Simulation summary

compound  space group  theory  remark  energy relative to the P-4m2 ordering [meV/atom]
CuPt-ordered Ga2PAs  -  r2SCAN+D3(BJ)  doubtful: it includes the strain energy of another functional's geometry  1.548
gallium aluminum nitride GaAlN2  Ima2  PBE  -  1.977
rubidium yttrium cadmium nitride RbYCdN2  Ima2  PBE  doubtful: it includes the strain energy of another functional's geometry  95.53